PBEsol gives Hf2ZrTaW4Si4 (space group Amm2) (1 + 1 superlattice) a density of states within about 0.4 eV of the Fermi level of 0.657 states/eV per atom. MS2 gives rock-salt NbC (space group Fm-3m) a density of states within about 0.4 eV of the Fermi level of 0.351 states/eV per atom. HSE06 predicts that Pd3CuAgSb (space group Pmma, #51) (2 + 2 superlattice) has a density of states within about 0.4 eV of the Fermi level of 0.337 states/eV per atom. WC+SOC predicts that AlB2-type tantalum diboride (space group P6/mmm, #191) has a density of states within about 0.4 eV of the Fermi level of 0.332 states/eV per atom.